* trigonal CuCd₄O(OH)₃Cl₄ (P3m1, No. 156): HSE theoretical band gap including spin-orbit coupling 1.83 eV